Relaxed structures from a DFT study of Ta on Si's site at the Si core of the basal 90° Shockley partial in SiC (P63mc)

They can include metastable forms and reference structures, such as a clean host or a free molecule. Learned potentials proposed many of the starting structures, and made any amorphous part.

The defect in the dipole's cell (C448Si447Ta, net moment 1 μB), relaxed in r2SCAN:
896
Lattice="19.5527 -20.1928 -1.5565 17.7566 20.1928 1.5522 0 0 12.3107" pbc="T T T"
Si 8.973 -2.385 -0.185
C 14.145 -10.438 -0.141
C 8.888 -5.503 -0.064
C 17.581 -17.969 -0.014
Si 19.374 -17.349 -0.012
C 19.461 -15.46 -0.015
Si 15.941 -14.802 -0.013
Si 21.249 -14.829 -0.013
C 15.971 -12.91 -0.012
C 21.295 -12.926 -0.015
Si 14.194 -12.297 -0.03
Si 19.526 -12.297 -0.014
Si 24.858 -12.31 -0.02
C 19.553 -10.403 -0.024
C 24.871 -10.399 -0.015
Si 12.401 -9.794 -0.038
Si 17.785 -9.771 -0.025
Si 23.091 -9.757 -0.013
Si 28.435 -9.76 -0.016
C 12.399 -7.915 -0.027
C 17.718 -7.875 -0.008
C 23.078 -7.845 -0.01
C 28.443 -7.831 -0.009
Si 8.879 -7.352 -0.036
Si 14.141 -7.239 -0.031
Si 19.491 -7.239 -0.009
Si 24.86 -7.198 -0.008
Si 30.235 -7.206 -0.017
C 14.12 -5.373 -0.024
C 19.438 -5.349 -0.008
C 24.83 -5.286 -0.003
C 30.261 -5.289 -0.021
Si 10.642 -4.885 -0.02
Si 5.407 -4.813 -0.021
Si 15.874 -4.738 -0.008
Si 21.203 -4.705 -0.009
Si 32.082 -4.69 -0.011
Si 26.619 -4.618 0.031
C 10.652 -3.053 -0.01
C 5.49 -2.926 -0.019
C 15.773 -2.848 0
C 21.087 -2.81 -0.012
C 32.164 -2.785 -0.016
Si 3.79 -2.239 0.01
Si 13.987 -2.247 0.001
Si 19.267 -2.193 -0.007
Si 24.642 -2.116 0.012
Si 30.376 -2.109 -0.028
C 13.784 -0.361 0.026
C 19.055 -0.309 -0.004
C 36.012 -0.306 -0.006
C 26.564 -2.684 0.092
C 4.055 -0.347 0.071
Si 5.932 0.243 0.122
Si 11.99 0.232 0.07
Si 27.168 0.535 0.372
Si 9.404 0.206 1.202
C 8.071 -3.027 1.362
Si 25.077 0.534 1.404
C 8.968 2.097 1.413
C 20.234 -17.984 1.533
C 22.124 -15.469 1.529
C 16.811 -15.436 1.527
Si 23.924 -14.853 1.521
Si 18.6 -14.829 1.527
C 13.326 -12.881 1.528
C 18.655 -12.948 1.527
C 23.96 -12.941 1.521
Si 16.894 -12.331 1.527
Si 22.186 -12.299 1.525
C 17.021 -10.476 1.527
C 11.549 -10.408 1.526
C 22.201 -10.397 1.527
C 27.543 -10.408 1.522
Si 9.768 -9.807 1.523
Ta 15.112 -9.753 1.528
Si 20.421 -9.765 1.528
Si 25.764 -9.755 1.525
C 9.76 -7.942 1.511
C 20.393 -7.863 1.529
C 25.764 -7.832 1.529
C 15.031 -7.722 1.524
Si 11.525 -7.324 1.525
Si 16.827 -7.233 1.528
Si 22.169 -7.226 1.529
Si 27.55 -7.188 1.534
C 6.255 -5.456 1.515
C 11.507 -5.462 1.529
C 16.784 -5.347 1.531
C 22.119 -5.331 1.531
C 27.558 -5.268 1.547
Si 8.028 -4.876 1.457
Si 13.238 -4.776 1.529
Si 18.534 -4.713 1.532
Si 23.893 -4.676 1.534
Si 29.385 -4.656 1.533
C 2.889 -2.872 1.541
C 13.165 -2.887 1.541
C 18.417 -2.822 1.534
C 23.775 -2.782 1.536
C 29.455 -2.76 1.533
Si 6.372 -2.358 1.526
Si 11.394 -2.306 1.526
Si 16.611 -2.21 1.541
Si 21.938 -2.174 1.533
Si 33.118 -2.175 1.527
C 21.691 -0.292 1.53
C 33.361 -0.283 1.501
Si 19.893 0.33 1.54
Si 35.163 0.333 1.524
Si 29.926 0.392 1.524
C 14.382 2.182 1.549
C 19.724 2.222 1.542
Si 5.184 2.796 1.544
Si 10.753 2.759 1.515
Si 16.154 2.824 1.545
Si 21.468 2.866 1.54
Si 31.858 2.89 1.544
C 5.251 4.697 1.535
C 10.689 4.662 1.53
C 16.068 4.714 1.542
C 21.395 4.75 1.545
C 31.92 4.777 1.542
Si 7.059 5.308 1.508
Si 12.47 5.318 1.539
Si 17.838 5.356 1.542
Si 28.425 5.457 1.548
C 7.081 7.23 1.526
C 12.445 7.228 1.54
C 17.798 7.251 1.543
C 23.117 7.282 1.547
C 28.426 7.322 1.542
Si 10.656 7.855 1.537
Si 16.013 7.871 1.543
Si 21.34 7.887 1.544
Si 26.649 7.915 1.548
C 10.66 9.773 1.541
C 16.007 9.765 1.544
C 21.326 9.765 1.542
C 26.64 9.777 1.537
Si 14.23 10.403 1.544
Si 19.556 10.396 1.543
Si 24.863 10.383 1.54
C 14.252 12.309 1.546
C 19.57 12.287 1.544
C 24.862 12.251 1.534
Si 16.04 12.929 1.546
Si 21.345 12.898 1.542
C 16.096 14.823 1.549
C 21.388 14.78 1.543
Si 17.892 15.449 1.549
Si 27.661 -2.094 1.608
C 11.154 -0.417 1.592
C 1.346 -0.319 1.55
C 16.392 -0.326 1.558
Si 3.153 0.301 1.567
Si 14.57 0.289 1.582
C 3.355 2.192 1.55
C 30.083 2.286 1.558
C 24.91 2.386 1.551
Si 26.662 2.99 1.602
C 26.664 4.846 1.574
Si 23.146 5.404 1.551
C 18.005 17.345 1.555
Si 16.257 17.993 1.552
C 28.156 -0.24 1.738
C 6.745 -0.523 1.758
C 8.276 -0.526 2.471
Si 8.807 -2.356 2.905
Si 8.879 -7.339 3.046
C 8.877 -5.479 3.02
Si 10.616 -4.829 3.05
Si 24.682 -2.12 3.044
C 30.82 -0.25 3.015
C 24.409 -0.237 3.001
Si 22.553 0.36 3.049
Si 7.943 2.72 2.971
C 7.956 4.643 3.026
C 17.576 -17.968 3.066
Si 19.37 -17.348 3.072
C 19.459 -15.459 3.072
Si 15.951 -14.789 3.069
Si 21.247 -14.828 3.067
C 15.978 -12.903 3.068
C 21.293 -12.926 3.067
Si 14.197 -12.3 3.087
Si 19.525 -12.297 3.068
Si 24.86 -12.312 3.058
C 19.553 -10.403 3.08
C 24.873 -10.4 3.064
Si 12.405 -9.799 3.087
Si 17.784 -9.773 3.081
Si 23.092 -9.757 3.067
Si 28.435 -9.76 3.064
C 12.406 -7.926 3.066
C 17.717 -7.876 3.065
C 23.078 -7.846 3.068
C 28.443 -7.83 3.074
Si 14.144 -7.241 3.08
Si 19.49 -7.24 3.068
Si 24.86 -7.199 3.068
Si 30.236 -7.206 3.075
C 14.123 -5.374 3.078
C 19.436 -5.35 3.071
C 24.833 -5.289 3.069
C 30.263 -5.289 3.084
Si 5.408 -4.818 3.064
Si 15.874 -4.736 3.072
Si 21.201 -4.707 3.071
Si 32.088 -4.698 3.074
Si 26.622 -4.621 3.076
C 5.495 -2.941 3.072
C 10.574 -2.934 3.056
C 15.77 -2.844 3.078
C 21.081 -2.815 3.071
C 32.183 -2.803 3.079
C 26.572 -2.688 3.079
Si 3.785 -2.249 3.08
Si 13.978 -2.241 3.086
Si 19.265 -2.194 3.075
Si 30.413 -2.113 3.07
C 3.973 -0.351 3.11
C 13.698 -0.36 3.14
C 19.046 -0.311 3.073
C 36.002 -0.304 3.075
Si 5.766 0.24 3.146
Si 0.505 0.318 3.093
Si 17.246 0.315 3.086
Si 32.564 0.358 3.052
C 6.07 2.131 3.067
C 11.662 2.123 3.086
C 17.07 2.207 3.082
C 22.353 2.247 3.081
C 32.711 2.253 3.077
C 27.526 2.376 3.149
Si 2.49 2.828 3.092
Si 13.453 2.785 3.089
Si 18.825 2.845 3.079
Si 24.07 2.929 3.101
Si 34.487 2.866 3.076
Si 29.277 2.997 3.093
C 13.377 4.684 3.08
C 18.74 4.732 3.08
C 24.03 4.801 3.101
C 29.3 4.85 3.083
Si 9.76 5.28 3.064
Si 15.157 5.337 3.082
Si 20.5 5.374 3.082
Si 25.782 5.444 3.107
Si 31.07 5.433 3.082
C 9.76 7.209 3.075
C 15.122 7.24 3.082
C 20.462 7.263 3.082
C 25.769 7.311 3.091
Si 7.981 7.864 3.069
Si 13.334 7.862 3.081
Si 18.682 7.879 3.081
Si 23.992 7.903 3.086
Si 29.31 7.92 3.082
C 13.333 9.768 3.083
C 18.671 9.765 3.082
C 23.98 9.77 3.079
Si 11.554 10.42 3.081
Si 16.898 10.399 3.082
Si 22.209 10.39 3.081
C 11.569 12.344 3.085
C 16.918 12.297 3.084
C 22.215 12.27 3.08
Si 18.699 12.918 3.084
Si 23.988 12.868 3.073
Si 13.367 12.951 3.084
C 18.753 14.807 3.086
C 13.412 14.851 3.085
Si 20.538 15.427 3.084
Si 15.222 15.466 3.087
C 15.329 17.364 3.088
Si 18.912 17.977 3.094
C 14.147 -10.443 3.196
Si 11.82 0.224 3.187
Si 27.875 0.563 3.443
Si 8.338 0.215 4.293
C 8.056 -3.006 4.496
Si 29.97 0.538 4.473
C 8.796 2.083 4.502
C 20.234 -17.983 4.609
C 22.123 -15.467 4.605
C 16.807 -15.438 4.607
Si 23.923 -14.851 4.597
Si 18.586 -14.814 4.607
C 13.314 -12.908 4.622
C 18.626 -12.916 4.605
C 23.96 -12.939 4.598
Si 16.858 -12.282 4.608
Si 22.186 -12.297 4.604
C 11.526 -10.413 4.62
C 16.864 -10.395 4.609
C 22.205 -10.395 4.609
C 27.542 -10.409 4.6
Si 9.758 -9.808 4.606
Si 20.427 -9.762 4.613
Si 25.765 -9.754 4.603
C 9.758 -7.944 4.586
C 15.055 -7.883 4.606
C 20.395 -7.86 4.607
C 25.763 -7.83 4.608
Si 11.519 -7.32 4.595
Si 16.821 -7.254 4.606
Si 22.172 -7.222 4.607
Si 27.546 -7.178 4.613
C 6.255 -5.462 4.597
C 11.503 -5.454 4.584
C 16.77 -5.369 4.608
C 22.127 -5.325 4.609
C 27.535 -5.244 4.625
Si 8.018 -4.867 4.556
Si 13.241 -4.78 4.612
Si 18.526 -4.724 4.609
Si 23.904 -4.669 4.607
Si 29.34 -4.605 4.609
C 2.891 -2.866 4.621
C 13.177 -2.904 4.616
C 18.411 -2.831 4.612
C 23.81 -2.766 4.599
C 29.338 -2.631 4.605
Si 11.411 -2.358 4.627
Si 6.375 -2.299 4.608
Si 16.611 -2.212 4.617
Si 21.95 -2.172 4.603
Si 33.129 -2.176 4.609
C 1.361 -0.319 4.641
C 16.405 -0.327 4.624
C 21.692 -0.292 4.58
C 33.362 -0.284 4.607
Si 14.595 0.291 4.64
Si 19.891 0.33 4.602
Si 35.16 0.334 4.617
Si 25.118 0.386 4.6
C 3.369 2.187 4.635
C 14.398 2.184 4.623
C 19.719 2.222 4.617
C 24.957 2.284 4.632
C 30.141 2.388 4.622
Si 10.683 2.687 4.598
Si 5.204 2.781 4.628
Si 16.161 2.827 4.621
Si 21.462 2.866 4.617
Si 31.892 2.933 4.618
C 10.656 4.621 4.61
C 5.259 4.686 4.615
C 16.072 4.716 4.619
C 21.392 4.751 4.621
C 26.662 4.833 4.649
C 31.94 4.806 4.62
Si 7.066 5.295 4.588
Si 12.453 5.298 4.616
Si 17.84 5.358 4.62
Si 23.139 5.416 4.627
Si 28.425 5.446 4.632
C 7.084 7.222 4.604
C 12.437 7.217 4.618
C 17.799 7.252 4.62
C 23.113 7.29 4.624
C 28.426 7.315 4.624
Si 10.654 7.856 4.614
Si 16.014 7.871 4.62
Si 21.338 7.89 4.621
Si 26.65 7.914 4.627
C 10.659 9.774 4.618
C 16.007 9.766 4.621
C 21.325 9.767 4.619
C 26.64 9.774 4.617
Si 14.23 10.405 4.621
Si 19.555 10.396 4.621
Si 24.865 10.385 4.617
C 14.251 12.312 4.623
C 19.569 12.286 4.622
C 24.864 12.255 4.612
Si 16.04 12.93 4.623
Si 21.344 12.897 4.62
C 16.095 14.824 4.625
C 21.387 14.778 4.621
Si 17.892 15.45 4.626
C 18.004 17.348 4.632
Si 16.254 17.993 4.63
Si 15.08 -9.771 4.652
Si 27.38 -2.065 4.674
C 6.593 -0.402 4.687
Si 3.18 0.296 4.667
Si 26.668 2.972 4.676
C 11.022 -0.529 4.837
C 26.893 -0.234 4.799
C 9.48 -0.552 5.514
Si 8.971 -2.384 5.971
C 17.581 -17.968 6.142
Si 19.372 -17.345 6.147
C 19.458 -15.451 6.146
Si 15.94 -14.798 6.145
Si 21.246 -14.825 6.144
C 15.97 -12.906 6.145
C 21.287 -12.922 6.142
Si 14.203 -12.278 6.15
Si 19.516 -12.289 6.144
Si 24.858 -12.31 6.136
C 19.527 -10.396 6.146
C 24.872 -10.398 6.143
Si 12.423 -9.79 6.148
Si 17.749 -9.764 6.147
Si 23.093 -9.756 6.146
Si 28.436 -9.76 6.139
C 12.408 -7.915 6.138
C 17.721 -7.871 6.145
C 23.079 -7.845 6.146
C 28.444 -7.831 6.146
Si 8.876 -7.352 6.122
Si 14.166 -7.276 6.147
Si 19.491 -7.24 6.146
Si 24.86 -7.198 6.147
Si 30.236 -7.206 6.138
C 8.885 -5.503 6.093
C 14.126 -5.399 6.148
C 19.436 -5.35 6.147
C 30.261 -5.289 6.135
Si 10.639 -4.884 6.137
Si 5.407 -4.812 6.133
Si 15.872 -4.745 6.149
Si 21.202 -4.706 6.147
Si 32.082 -4.69 6.144
C 10.65 -3.053 6.147
C 5.49 -2.926 6.136
C 21.086 -2.81 6.144
C 32.164 -2.785 6.139
Si 19.265 -2.196 6.15
Si 30.376 -2.109 6.127
C 24.232 -0.262 6.104
C 36.012 -0.306 6.15
C 30.643 -0.218 6.079
Si 22.489 0.351 6.129
Si 32.497 0.368 6.125
C 11.689 2.124 6.141
Si 7.954 2.724 6.09
C 7.96 4.646 6.125
Si 9.761 5.284 6.144
Si 7.981 7.864 6.146
C 14.2 -10.403 6.169
C 24.83 -5.286 6.152
Si 26.62 -4.618 6.187
C 15.772 -2.853 6.155
C 26.564 -2.684 6.247
Si 3.789 -2.239 6.166
Si 13.987 -2.246 6.16
Si 24.642 -2.116 6.167
C 13.784 -0.36 6.183
C 4.055 -0.347 6.226
C 19.055 -0.311 6.152
Si 11.99 0.232 6.226
Si 0.501 0.319 6.168
Si 17.241 0.314 6.166
C 6.1 2.14 6.183
C 17.068 2.206 6.162
C 22.344 2.246 6.152
C 32.7 2.253 6.155
C 27.513 2.351 6.227
Si 2.487 2.831 6.168
Si 13.465 2.797 6.153
Si 18.825 2.842 6.159
Si 24.064 2.933 6.155
Si 29.266 2.942 6.176
Si 34.483 2.864 6.159
C 13.382 4.691 6.155
C 18.74 4.73 6.159
C 24.026 4.802 6.159
C 29.29 4.814 6.17
Si 15.16 5.34 6.156
Si 20.5 5.373 6.16
Si 25.781 5.441 6.181
Si 31.06 5.413 6.166
C 9.761 7.212 6.152
C 15.124 7.241 6.158
C 20.462 7.262 6.16
C 25.767 7.309 6.167
Si 13.335 7.861 6.156
Si 18.682 7.879 6.16
Si 23.991 7.903 6.163
Si 29.305 7.916 6.165
C 13.335 9.766 6.158
C 18.671 9.765 6.159
C 23.979 9.769 6.157
Si 11.557 10.415 6.158
Si 16.898 10.399 6.16
Si 22.208 10.39 6.158
C 11.575 12.332 6.163
C 16.918 12.298 6.162
C 22.214 12.269 6.157
Si 13.37 12.948 6.164
Si 18.698 12.918 6.161
Si 23.988 12.866 6.152
C 13.418 14.847 6.167
C 18.753 14.808 6.164
Si 20.538 15.429 6.163
Si 15.225 15.465 6.166
C 15.336 17.363 6.169
Si 18.913 17.978 6.175
Si 5.932 0.243 6.278
Si 27.168 0.535 6.527
Si 9.404 0.206 7.357
C 8.069 -3.027 7.518
Si 8.025 -4.875 7.612
Si 25.077 0.533 7.56
C 8.968 2.097 7.568
C 20.234 -17.982 7.688
C 22.123 -15.467 7.684
C 16.808 -15.434 7.682
Si 23.923 -14.852 7.677
Si 18.586 -14.81 7.682
C 13.321 -12.888 7.684
C 18.625 -12.913 7.682
C 23.957 -12.939 7.676
Si 16.858 -12.281 7.682
Si 22.183 -12.296 7.681
C 11.54 -10.413 7.681
C 16.862 -10.396 7.682
C 22.197 -10.394 7.682
C 27.544 -10.408 7.678
Si 9.764 -9.808 7.679
Si 15.083 -9.774 7.682
Si 20.414 -9.762 7.683
Si 25.766 -9.754 7.68
C 9.76 -7.942 7.666
C 15.062 -7.889 7.68
C 20.393 -7.862 7.685
C 25.764 -7.832 7.685
Si 11.524 -7.322 7.681
Si 16.824 -7.254 7.684
Si 22.169 -7.225 7.685
Si 27.551 -7.187 7.69
C 6.253 -5.456 7.67
C 11.505 -5.461 7.684
C 16.771 -5.368 7.687
C 22.119 -5.33 7.687
C 27.558 -5.268 7.702
Si 13.238 -4.781 7.684
Si 18.526 -4.724 7.687
Si 23.893 -4.676 7.689
Si 29.385 -4.656 7.688
C 2.889 -2.872 7.696
C 13.165 -2.89 7.696
C 18.412 -2.831 7.689
C 23.775 -2.781 7.691
C 29.455 -2.76 7.689
Si 6.371 -2.358 7.681
Si 11.393 -2.307 7.681
Si 16.609 -2.214 7.696
Si 21.938 -2.175 7.688
Si 33.118 -2.175 7.682
C 11.154 -0.417 7.747
C 1.346 -0.32 7.707
C 16.391 -0.328 7.713
C 21.692 -0.292 7.685
C 33.362 -0.283 7.656
Si 3.153 0.301 7.723
Si 14.57 0.29 7.738
Si 19.893 0.329 7.695
Si 35.163 0.334 7.68
Si 29.926 0.392 7.68
C 3.356 2.192 7.707
C 14.382 2.182 7.705
C 19.724 2.221 7.697
C 30.083 2.285 7.714
C 24.909 2.385 7.707
Si 5.184 2.796 7.699
Si 10.753 2.76 7.67
Si 16.154 2.825 7.7
Si 21.468 2.865 7.695
Si 31.859 2.888 7.7
C 5.252 4.697 7.691
C 10.689 4.662 7.686
C 16.068 4.715 7.697
C 21.395 4.75 7.7
C 26.662 4.844 7.729
C 31.923 4.772 7.701
Si 7.059 5.308 7.664
Si 12.47 5.318 7.694
Si 17.838 5.357 7.698
Si 23.145 5.403 7.706
Si 28.423 5.454 7.705
C 7.081 7.23 7.682
C 12.445 7.228 7.696
C 17.798 7.252 7.698
C 23.116 7.282 7.702
C 28.419 7.318 7.7
Si 10.657 7.855 7.693
Si 16.013 7.871 7.698
Si 21.34 7.887 7.699
Si 26.645 7.914 7.705
C 10.66 9.773 7.697
C 16.007 9.765 7.699
C 21.325 9.765 7.697
C 26.631 9.775 7.697
Si 14.23 10.403 7.699
Si 19.556 10.396 7.698
Si 24.859 10.383 7.697
C 14.252 12.309 7.702
C 19.57 12.287 7.699
C 24.86 12.251 7.691
Si 16.04 12.929 7.702
Si 21.345 12.898 7.697
C 16.096 14.823 7.704
C 21.388 14.78 7.698
Si 17.892 15.449 7.704
C 18.005 17.345 7.711
Si 16.257 17.993 7.707
Si 27.662 -2.094 7.763
Si 26.661 2.989 7.758
C 6.744 -0.522 7.913
C 28.156 -0.241 7.893
C 8.276 -0.526 8.626
Si 8.806 -2.356 9.06
Si 7.943 2.72 9.127
C 17.576 -17.967 9.221
Si 19.369 -17.344 9.224
C 19.455 -15.45 9.222
Si 15.95 -14.784 9.222
Si 21.244 -14.824 9.221
C 15.976 -12.898 9.222
C 21.286 -12.922 9.22
Si 14.206 -12.279 9.218
Si 19.515 -12.289 9.221
Si 24.86 -12.312 9.212
C 14.202 -10.405 9.196
C 19.526 -10.396 9.221
C 24.874 -10.399 9.218
Si 12.425 -9.795 9.212
Si 17.748 -9.766 9.22
Si 23.093 -9.756 9.219
Si 28.436 -9.76 9.22
C 12.414 -7.925 9.212
C 17.72 -7.873 9.223
C 23.079 -7.845 9.223
C 28.443 -7.83 9.229
Si 8.876 -7.339 9.199
Si 14.168 -7.277 9.214
Si 19.49 -7.241 9.224
Si 24.861 -7.199 9.223
Si 30.236 -7.206 9.231
C 8.874 -5.478 9.174
C 14.129 -5.399 9.217
C 19.434 -5.351 9.226
C 24.833 -5.289 9.224
C 30.263 -5.289 9.239
Si 5.407 -4.818 9.22
Si 10.613 -4.828 9.203
Si 15.872 -4.743 9.225
Si 21.199 -4.708 9.225
Si 32.089 -4.698 9.23
Si 26.623 -4.621 9.231
C 5.495 -2.941 9.228
C 10.572 -2.933 9.21
C 15.769 -2.849 9.233
C 21.08 -2.815 9.226
C 32.184 -2.803 9.234
C 26.572 -2.689 9.234
Si 3.785 -2.249 9.236
Si 13.978 -2.239 9.238
Si 19.263 -2.198 9.229
Si 24.682 -2.12 9.2
Si 30.413 -2.113 9.225
C 19.045 -0.314 9.228
C 30.82 -0.251 9.17
C 36.002 -0.304 9.23
C 24.409 -0.238 9.156
Si 0.505 0.319 9.249
Si 17.246 0.314 9.24
Si 22.553 0.36 9.204
Si 32.565 0.357 9.207
C 6.07 2.131 9.222
C 11.663 2.123 9.241
C 17.07 2.207 9.237
C 22.353 2.246 9.236
C 32.712 2.25 9.232
Si 2.49 2.829 9.248
Si 13.453 2.785 9.244
Si 18.824 2.845 9.234
Si 34.487 2.868 9.232
Si 29.276 2.995 9.249
C 7.956 4.643 9.181
C 13.377 4.684 9.235
C 18.74 4.732 9.236
C 29.299 4.847 9.238
Si 9.761 5.28 9.22
Si 15.157 5.337 9.237
Si 20.5 5.374 9.237
Si 31.069 5.431 9.237
C 9.761 7.209 9.23
C 15.122 7.24 9.237
C 20.462 7.263 9.238
C 25.764 7.309 9.246
Si 7.982 7.864 9.225
Si 13.334 7.862 9.237
Si 18.682 7.879 9.237
Si 23.989 7.903 9.241
Si 29.306 7.916 9.237
C 13.333 9.768 9.238
C 18.671 9.765 9.237
C 23.975 9.769 9.235
Si 11.555 10.42 9.236
Si 16.898 10.399 9.238
Si 22.205 10.39 9.236
C 11.569 12.344 9.24
C 16.918 12.297 9.24
C 22.213 12.27 9.235
Si 18.698 12.918 9.239
Si 23.985 12.869 9.228
Si 13.367 12.951 9.239
C 18.753 14.807 9.242
C 13.412 14.851 9.241
Si 20.538 15.427 9.24
Si 15.222 15.466 9.242
C 15.329 17.364 9.244
C 3.973 -0.351 9.265
C 13.699 -0.359 9.294
Si 5.766 0.24 9.301
Si 11.82 0.224 9.342
C 27.526 2.375 9.304
Si 24.069 2.929 9.256
C 24.028 4.8 9.256
Si 25.78 5.443 9.262
Si 18.912 17.977 9.25
Si 27.875 0.562 9.599
Si 8.338 0.215 10.448
Si 29.97 0.537 10.628
C 13.314 -12.907 10.748
C 11.526 -10.413 10.741
Si 9.758 -9.808 10.746
Si 15.08 -9.771 10.713
C 9.757 -7.944 10.736
Si 11.519 -7.32 10.738
C 11.503 -5.454 10.734
Si 8.018 -4.867 10.711
Si 13.24 -4.78 10.749
C 8.056 -3.006 10.651
C 21.692 -0.292 10.735
C 8.796 2.083 10.658
Si 7.066 5.295 10.743
C 20.234 -17.983 10.76
C 22.123 -15.467 10.757
C 16.807 -15.438 10.76
Si 23.923 -14.851 10.751
Si 18.586 -14.814 10.762
C 18.626 -12.915 10.762
C 23.959 -12.939 10.751
Si 16.858 -12.282 10.761
Si 22.186 -12.297 10.756
C 16.864 -10.395 10.76
C 22.204 -10.395 10.755
C 27.542 -10.409 10.755
Si 20.427 -9.763 10.753
Si 25.765 -9.754 10.758
C 15.055 -7.883 10.756
C 20.395 -7.86 10.762
C 25.763 -7.83 10.763
Si 16.82 -7.254 10.761
Si 22.172 -7.222 10.762
Si 27.546 -7.178 10.768
C 6.255 -5.462 10.752
C 16.77 -5.369 10.764
C 22.127 -5.325 10.763
C 27.535 -5.244 10.781
Si 18.526 -4.724 10.765
Si 23.904 -4.669 10.762
Si 29.34 -4.605 10.765
C 2.891 -2.867 10.776
C 13.177 -2.904 10.764
C 18.411 -2.831 10.768
C 23.81 -2.766 10.754
C 29.337 -2.631 10.761
Si 11.411 -2.358 10.78
Si 6.375 -2.299 10.764
Si 16.611 -2.212 10.771
Si 21.95 -2.172 10.758
Si 33.129 -2.176 10.765
Si 27.38 -2.065 10.829
C 6.593 -0.403 10.843
C 1.361 -0.32 10.796
C 16.405 -0.327 10.778
C 33.362 -0.285 10.763
Si 3.18 0.296 10.822
Si 14.595 0.291 10.795
Si 19.891 0.33 10.756
Si 35.16 0.335 10.772
Si 25.117 0.386 10.755
C 3.37 2.187 10.789
C 14.398 2.184 10.778
C 19.719 2.222 10.771
C 24.956 2.284 10.788
C 30.141 2.387 10.777
Si 10.684 2.687 10.754
Si 5.204 2.781 10.782
Si 16.161 2.827 10.776
Si 21.461 2.865 10.772
Si 31.893 2.931 10.772
Si 26.667 2.971 10.831
C 10.656 4.621 10.765
C 5.259 4.687 10.77
C 16.072 4.716 10.775
C 21.392 4.751 10.776
C 26.66 4.831 10.804
C 31.942 4.801 10.772
Si 12.453 5.298 10.771
Si 17.84 5.358 10.775
Si 23.139 5.416 10.783
Si 28.423 5.444 10.786
C 7.084 7.222 10.759
C 12.437 7.217 10.773
C 17.799 7.252 10.776
C 23.112 7.29 10.78
C 28.419 7.312 10.776
Si 10.655 7.856 10.77
Si 16.014 7.871 10.775
Si 21.337 7.89 10.777
Si 26.646 7.913 10.78
C 10.66 9.774 10.774
C 16.007 9.766 10.776
C 21.324 9.767 10.776
C 26.631 9.773 10.767
Si 14.23 10.405 10.776
Si 19.555 10.396 10.776
Si 24.86 10.384 10.77
C 14.251 12.312 10.778
C 19.569 12.286 10.777
C 24.861 12.255 10.766
Si 16.04 12.93 10.778
Si 21.344 12.897 10.775
C 16.095 14.824 10.781
C 21.387 14.778 10.777
Si 17.892 15.45 10.781
C 18.004 17.348 10.787
Si 16.254 17.993 10.785
C 11.022 -0.53 10.991
C 26.893 -0.234 10.954
C 9.48 -0.552 11.669
C 30.643 -0.218 12.235
Si 7.954 2.723 12.245
C 24.232 -0.262 12.259
Si 0.501 0.319 12.322
Si 17.241 0.315 12.32
Si 22.488 0.351 12.285
Si 32.497 0.368 12.28
C 6.1 2.14 12.339
C 11.689 2.124 12.297
C 17.067 2.207 12.317
C 22.344 2.246 12.307
C 32.7 2.253 12.311
Si 2.487 2.831 12.321
Si 13.465 2.797 12.308
Si 18.825 2.842 12.314
Si 24.064 2.933 12.31
Si 29.266 2.943 12.331
Si 34.483 2.864 12.313
C 7.96 4.646 12.28
C 13.382 4.69 12.311
C 18.74 4.73 12.315
C 24.026 4.802 12.314
C 29.29 4.814 12.323
Si 9.761 5.284 12.299
Si 15.16 5.34 12.312
Si 20.5 5.373 12.316
Si 25.781 5.442 12.336
Si 31.06 5.413 12.309
C 9.761 7.212 12.307
C 15.124 7.241 12.313
C 20.462 7.262 12.316
C 25.767 7.309 12.323
Si 7.981 7.864 12.301
Si 13.335 7.861 12.311
Si 18.682 7.878 12.315
Si 23.991 7.903 12.318
Si 29.304 7.917 12.31
C 13.335 9.766 12.313
C 18.671 9.765 12.315
C 23.979 9.77 12.312
Si 11.557 10.415 12.314
Si 16.898 10.399 12.316
Si 22.208 10.39 12.314
C 11.575 12.332 12.318
C 16.918 12.298 12.317
C 22.214 12.269 12.313
Si 13.369 12.948 12.319
Si 18.698 12.918 12.317
Si 23.988 12.866 12.308
C 13.418 14.847 12.323
C 18.753 14.808 12.319
Si 20.538 15.429 12.318
Si 15.225 15.465 12.321
C 15.336 17.363 12.324
Si 18.914 17.978 12.33
C 27.513 2.351 12.383
